First-principles data

compound  symmetry  method  conduction-band effective mass [m_0]
NaSr3UO6  R-3c  r²SCAN+U  3.90